DFT results

According to HSE06, HgHBr (space group P1, No. 1) has a calculated band gap of 2.67 eV.

At the r²SCAN+D3(BJ) level, Te<sub>4</sub>As<sub>3</sub>PI<sub>4</sub> (space group P3m1, No. 156) (uniaxial [1-100] strain of +2.4%) shows a lattice constant a of 8.166 Å, a lattice constant c of 6.695 Å, a density of 5.555 g/cm³, a mean distance to the nearest neighbour of 2.801 Å, a shortest distance from P to its first shell of neighbours of 2.636 Å and a longest distance from P to its first shell of neighbours of 2.659 Å.

At the HSE06 level, Mo4Se7S (space group Cm) shows a calculated band gap of 0.00 eV.

At the PET-MAD-S 1.6 (machine-learned potential) level, Zn<sub>5</sub>Rb (space group P6/mmm, No. 191) (remark: without LO-TO splitting) shows a top optical phonon of 194 cm-1.

At the r2SCAN level, ordered In<sub>0.5</sub>Ga<sub>0.25</sub>Al<sub>0.25</sub>Sb<sub>0.75</sub>P<sub>0.25</sub> (space group Cm, No. 8) shows a highest zone-centre vibration of the computed cell of 328.1 cm⁻¹.

At the PBEsol+D3(BJ) level, Te2Se (space group R3m) (+2.4% biaxial strain in the (0001) plane, other dimensions held) shows a calculated smallest direct gap of 0.653 eV.

At the r2SCAN level, PdIrBaO<sub>6</sub> (space group P312, No. 149) shows a volume of 15.2 Å³/atom.

At the HSE06 level, CoSc<sub>4</sub> (space group I4/m, No. 87) shows a volume of 20.9 Å³/atom.

According to AM05, CuRhHfSi<sub>2</sub> (space group F222, No. 22) has a volume of 14.3 Å³/atom.

At the r2SCAN level, Ca<sub>6</sub>Te<sub>2</sub>Se<sub>3</sub> (space group C2/m, No. 12) shows a volume of 30.4 Å³/atom.

According to PBEsol+SOC, M'-type gadolinium tantalate ((001)-plane biaxial strain: +2%) has a largest spin moment on one atom of 6.744 μB and a largest orbital moment on one atom, in size of 0.016 μB.

According to r2SCAN, ZrCrAu8 (space group P4/m) has a density of 16.27 g/cm³, a mean distance to the nearest neighbour of 2.878 Å, a lattice constant a of 6.569 Å, a lattice constant c of 4.065 Å and a mean distance from the Cr site to its 12 nearest neighbours of 2.892 Å.

According to PBEsol+SOC, SnCo<sub>8</sub> (space group I4/mmm, No. 139) has a net moment of 1.29 μB/atom.

According to SevenNet-0 (machine-learned potential), MoNbGe<sub>4</sub> (space group C2/m, No. 12) has an energy of formation of -0.24 eV/atom.

At the PBEsol level, wurtzite magnesium telluride (space group P6<sub>3</sub>mc, No. 186) (under 2 GPa pressure) (remark: without LO-TO splitting) shows a top optical phonon of 277 cm-1.

At the LDA level, PdZrSrBaO<sub>6</sub> (space group F-43m, No. 216) shows a static permittivity of 26.7.

According to HSE06, Au<sub>3</sub>Rh<sub>2</sub>IrFe<sub>6</sub> (space group C2/m, No. 12) has a net moment of 1.94 μB/atom.

At the r2SCAN level, PbSnCd<sub>2</sub>PAs<sub>3</sub> (space group P1, No. 1) shows a volume of 28.4 Å³/atom.

According to r2SCAN, GaNb<sub>3</sub>C<sub>2</sub> (space group P6<sub>3</sub>/mmc, No. 194) has a phonon-limited resistivity at 300 K of 65.7 μΩ cm.

At the HSE06 level, NaRb<sub>2</sub>TeH (space group P4/mmm, No. 123) shows a calculated smallest direct gap of 2.485 eV.

At the PBEsol level, Pt<sub>8</sub>RuFe<sub>3</sub> (space group C2/m, No. 12) (remark: not the ground state) shows a net moment of 0.91 μB/atom.

According to GW (G0W0@r²SCAN), Na2LaBiTeS3 (space group Pm) (-0.5% uniaxial strain along [001]) has a calculated band gap of 2.77 eV.

At the r2SCAN level, Al<sub>2</sub>NP (space group R3m, No. 160) (cell parameters taken from Ga<sub>2</sub>NP) (remark: without LO-TO splitting) shows a top optical phonon of 717 cm-1.

At the PBEsol level, Ca<sub>2</sub>BaO<sub>3</sub> (space group Immm, No. 71) (remark: without LO-TO splitting) shows a top optical phonon of 391 cm-1.

At the PET-OMAD-S (machine-learned potential) level, ordered Ga<sub>0.4</sub>Al<sub>0.6</sub>N (space group R3m, No. 160) shows a shear modulus (Hill average) of 108.1 GPa, a Young's modulus (Hill average) of 272.5 GPa, an elastic constant C11 of 365.8 GPa, an elastic constant C12 of 118.0 GPa, an elastic constant C13 of 85.87 GPa and an elastic constant C33 of 393.9 GPa.

At the PBEsol level, Y<sub>4</sub>TeSe<sub>3</sub>F<sub>4</sub> (space group Cm, No. 8) (remark: doubtful) shows a mean electron mass of 0.49 m_e.

At the HSE06 level, ordered In<sub>0.5</sub>Al<sub>0.5</sub>P<sub>0.75</sub>As<sub>0.25</sub> (space group Cmm2, No. 35) shows a density of 3.981 g/cm³, a mean distance to the nearest neighbour of 2.440 Å, a lattice constant a of 8.086 Å, a lattice constant b of 8.114 Å, a lattice constant c of 5.740 Å and a mean distance from Al to its 4 nearest neighbours of 2.412 Å.

At the DD-RSH-CAM level, SrBa<sub>2</sub>As<sub>2</sub> (space group P-3m1, No. 164) shows a calculated smallest direct gap of 1.318 eV.

At the HSE06+BSE level, AlBN<sub>2</sub> (space group P3m1, No. 156) ((0001)-plane biaxial strain: +0.5%) shows a refractive index at 589 nm with excitons of 2.272.

According to PBEsol, cubic rubidium hexafluorosilicate has a lowest optical phonon at the zone centre (negative if imaginary) of 68.51 cm⁻¹.

At the PBEsol level, ordered Mg<sub>0.4</sub>Cd<sub>0.2</sub>Zn<sub>0.4</sub>Se (space group Imm2, No. 44) shows a hole mass (harmonic mean over directions) of 0.352 m_e, a shear modulus (Hill average) of 18.87 GPa, a Young's modulus (Hill average) of 50.76 GPa, a Poisson's ratio (Hill average) of 0.345 and a longitudinal speed of sound in a polycrystal of 4.177 km/s.

At the PBEsol level, BaMnP (space group P4/nmm) shows a net moment of 0.49 μB/atom.